Simulation summary

When the ligand redistribution Mo(CH3)2Cl2(g) + Al(CH3)3(g) → Mo(CH3)3Cl(g) + Al(CH3)2Cl(g) is calculated with ωB97X-D3(BJ), the reaction entropy at 298 K and 1 bar is 2.8 J/(mol K) and the zero-point contribution to the reaction enthalpy is -0.2 kJ/mol.
We ran HSE06 ΔSCF on r2SCAN+rVV10 geometries on a C atom (in a molecule with no bond to the surface; bonded to 3 H and Si; one of 3 alike) of intact adsorbed SiMe3(NMe2) on α-cristobalite SiO2(101) with 4.9 single silanols per nm² (coverage 0.61 per nm²) (remark: not checked against measurements) and found that its core-level C 1s binding-energy shift (relative to C bonded to 3 H and Si in gaseous SiMe3(NMe2)) is 0.00 eV.
We ran r²SCAN on Al3Sc [Pm-3m] (L12 structure, in biaxial tension in (110), equal strains in the plane, free along its normal) (remark: past the first instability in r2SCAN) and found that its distance between the Al-Al neighbours that the load stretches most (at 14% biaxial strain) is 3.291 Å, its distance between the Al-Al neighbours that the load stretches most (at 16% biaxial strain) is 3.349 Å, its distance between the Al-Al neighbours that the load stretches most (at 18% biaxial strain) is 3.407 Å, its distance between the Al-Al neighbours that the load stretches most (at 20% biaxial strain) is 3.464 Å, its distance between the Al-Al neighbours that the load stretches most (at 22% biaxial strain) is 3.522 Å and its distance between the Al-Al neighbours that the load stretches most (at 24% biaxial strain) is 3.580 Å.
We ran CCSD(T)//ωB97X-D3(BJ) on the gas-phase insertion WOF4 + SiF2 → WO(SiF3)F3 (remark: the same calculation in ωB97M-V missed its lab check on activation energies; its basis overbinds saddles with such heavy atoms, so the barrier is probably too low) and found that its activation enthalpy at 298 K (from separated reactants, singlet path) is -6.8 kJ/mol.
When an O atom (bonded to 1 In, 1 Ga and 2 Zn; 2.88 Å from the defect) at an O vacancy (charge +2; the missing O was bonded to 2 Ga and 1 Zn; nearest metals Ga at 1.9 Å, Zn at 2.1 Å, Ga at 2.6 Å, Ga at 3.2 Å and Zn at 3.3 Å) in amorphous 1:3:2 indium-gallium-zinc oxide is calculated with HSE06 on r2SCAN geometries (remark: such values missed their lab check; a learned potential made the glass), the quadrupole coupling C_Q of ¹⁷O is 2.85 MHz.
When Si substituting for Ga at the Sb core of a 30° Shockley partial in GaSb [F-43m] (Burgers vector 1/6⟨112⟩, line along ⟨110⟩, glide plane (111), core structure: glide set, with its core atoms paired along the line, one defect per 17.3 Å of line) is calculated with r²SCAN, the distance from Si to its nearest atom (at the core, charge +1) is 2.58 Å, the Löwdin charge of Si (at the core, charge +1) is 0.02 e, the distance of its best site from the core's centre (charge +1) is 7.4 Å and the excess Voronoi volume of its best site in the clean core (charge +1) is -2.6 %.
When a Ni_{i}-S_{Si} pair in Si (charge +1, spin 1/2, about C1 symmetry, nucleus: Si with 1 Ni at 2.28 Å and 3 Si at 2.31 to 2.34 Å, 2.28 Å from the atom with the most spin) is calculated with PBEsol on HSE06 geometries (remark: the isotropic part lacks core polarization), the isotropic ²⁹Si hyperfine coupling a is -14.1 MHz and the axial ²⁹Si hyperfine coupling b (A∥ = a + 2b) is -12.5 MHz.
We ran r2SCAN+rVV10 on a C atom (in CH3; bonded to 3 H, and to 3 Co of the surface) of reacted ZnMe2 (split into CH3Zn (on Co) and CH3 (on Co)) on adsorbate-free Co(0001) (coverage 1.19 per nm²) (remark: other products may be lower) and found that its bond length C-H is 1.11 Å, its shortest bond length C-Co (to the surface) is 2.15 Å, its longest bond length C-Co (to the surface) is 2.17 Å and its height above the adsorbate-free surface's top heavy atom is 1.7 Å.
When Mo_{i} in sphalerite (SZn) is calculated with HSE (remark: a lower state may be missing; this method missed its lab check on levels), the zero phonon line (hole capture at charge +1) is 1.69 eV, the relaxation energy (hole capture at charge +1) is 0.33 eV, the mean phonon energy (hole capture at charge +1) is 32 meV, the lower bound on the Huang Rhys factor (hole capture at charge +1) is 10.4, the classical barrier to nonradiative capture (hole capture at charge +1) is 1.40 eV and the emission peak if radiative (hole capture at charge +1) is 1.36 eV.
When the reaction Si-O + HBr → Si-Br + H-O of one molecule with one Si-O bond in organosilicate glass (SiCOH) with CH3/Si = 1/3 (Si30C10O55H30 model) (at one 1.62 Å bond picked as typical, with the attacked Si bonded to 4 O, and the leaving O to 2 Si at an angle of 137° to the bond) is calculated with PBE0-D3(BJ) on r2SCAN+rVV10 geometries (remark: the glass is a bond-switching model), the calculated gap of the cell at Γ (before the molecule comes) is 7.95 eV and the calculated gap of the cell at Γ (with the molecule beside it, before it reacts) is 7.12 eV.
We ran rev-vdW-DF2 on r2SCAN+rVV10 geometries on the reaction P-O + CH3OH → P-OCH3 + H-O of one molecule with one P-O bond in borophosphosilicate glass (BPSG) with 3 B and 2 P atoms per 14 Si atoms (Si28B6P4O75 cell) (at one 1.57 Å bond picked as typical, with the attacked P bonded to 4 O, and the leaving O to 1 P and 1 Si at an angle of 163° to the bond) (remark: not checked against measurements; the glass is a bond-switching model) and found that its energy of the molecule beside the bond before it reacts (relative to the free gas and the empty glass) is -0.53 eV.
We ran HSE on Re_{Ga} in GaN (charge +2, spin 1, about C3v symmetry, nucleus: N with 4 Ga at 1.93 to 1.96 Å, 4.95 Å from the atom with the most spin, mean of 3 alike) and found that its principal ¹⁴N hyperfine value (smallest in size) is 0.47 MHz, its principal ¹⁴N hyperfine value (middle in size) is 0.48 MHz, its principal ¹⁴N hyperfine value (largest in size) is 0.91 MHz and its core-polarization part of the isotropic ¹⁴N hyperfine coupling is -0.09 MHz.